PBEsol predicts that a Nb_Ta center in AlB2-type TaB2 (P6/mmm) (1 in every 8 substituted) has an energy of substitution of -0.3 eV. MACE-MPA-0 (machine-learned potential) gives a Se_Cl center in rhombohedral Ba2AuO2Cl (R-3m) (1 in every 7 substituted) an energy of substitution of 1.9 eV. r2SCAN+SOC gives a Cd_In center in tetragonal Sc2InAlC (P4/mmm) (1 in every 6 substituted) (remark: doubtful: it includes the strain energy of another functional's geometry) an energy of substitution of 0.6 eV. PBEsol predicts that Cd substituting for Sn in CaLaPt4Sn2 (P-6m2) (1 in 8) has an energy of substitution of 0.7 eV. PET-OMat-S (machine-learned potential) gives a Li_Ni center in tetragonal W6PtNi (P4/mmm) (1 in every 4 substituted) an energy of substitution of 1.2 eV. MACE-MPA-0 (machine-learned potential) predicts that a Se_O center (4-fold site) in bridgmanite (MgSiO3) (Pnma) (1 in every 24 substituted) has an energy of substitution of 8.2 eV. PBEsol gives Li substituting for Al in NiAl2O4 (I41/amd) (1 in 8) (remark: doubtful) an energy of substitution of 3.6 eV. r2SCAN+rVV10 gives a Fe_Zn center in ilmenite-type ZnSnO3 (1 in every 8 substituted) (remark: doubtful) an energy of substitution of 0.8 eV. PBEsol gives a Co_Cu center in monoclinic Y3Cu4Si4 (C2/m) (1 in every 12 substituted) an energy of substitution of 0.1 eV. r2SCAN predicts that an Ir_Rh center (next to 8 Rh and 4 V) in tetragonal VRh6Ga (P4/mmm) (1 in every 24 substituted) has an energy of substitution of -0.2 eV. optB88-vdW gives a Lu_Sn center in stannite Cu2ZnSnS4 (1 in every 4 substituted) (remark: doubtful: it includes the strain energy of another functional's geometry) an energy of substitution of -3.2 eV. HSE06 gives a Sn_In center in hexagonal Cu5In (P-62m) (1 in every 6 substituted) an energy of substitution of 0.1 eV. MACE-MPA-0 (machine-learned potential) gives a P_Ge center in triclinic GeBiTe3 (P-1) (1 in every 6 substituted) an energy of substitution of 0.8 eV. SCAN predicts that Mn substituting for Cr in WCr4Al (F-43m) (1 in 16) (remark: doubtful: it includes the strain energy of another functional's geometry) has an energy of substitution of 0.2 eV. r2SCAN predicts that a B_C center (next to 3 Si and 1 Ti) in trigonal NbTi2SiC4 (P3m1) (1 in every 16 substituted) has an energy of substitution of 0.9 eV. HSE06 predicts that a Pd_Cu center in orthorhombic Ba2CuO3 (Immm) (1 in every 5 substituted) (remark: doubtful: it includes the strain energy of another functional's geometry) has an energy of substitution of -0.8 eV. r2SCAN gives an Au_Pd center in tetragonal Ca3PdAg2 (P4/mmm) (1 in every 4 substituted) an energy of substitution of -0.2 eV. HSE06 predicts that an Al_Ga center (site 3 of 7) in orthorhombic Mg3Ga13 (Amm2) (1 in every 26 substituted) has an energy of substitution of 0.1 eV. HSE06 predicts that a Lu_Mg center (4-fold site) in orthorhombic Mg2SiO4 (Cmc2_1) (1 in every 12 substituted) (remark: doubtful: it includes the strain energy of another functional's geometry) has an energy of substitution of 2.2 eV. HSE06 predicts that substitutional vanadium on the chromium site in tetragonal NbCrPt6 (P4/mmm) (1 in every 4 substituted) (remark: doubtful: it includes the strain energy of another functional's geometry) has an energy of substitution of -1.0 eV. PET-MAD-S 1.6 (machine-learned potential) gives a Pb_Al center (3-fold site) in hexagonal Sr5Al5Sn (P-6m2) (1 in every 20 substituted) an energy of substitution of -0.5 eV. LDA gives a Sc_Al center in trigonal Co2AlSi2 (P-3m1) (1 in every 9 substituted) (remark: doubtful: it includes the strain energy of another functional's geometry) an energy of substitution of 0.4 eV. PBEsol predicts that a Ni_Pd center in tetragonal TiPt9Pd2 (P4/mmm) (1 in every 4 substituted) has an energy of substitution of 0.0 eV. r2SCAN+D3(BJ)-ATM gives a Ti_In center in chalcopyrite CuInTe2 (1 in every 10 substituted) an energy of substitution of -0.1 eV.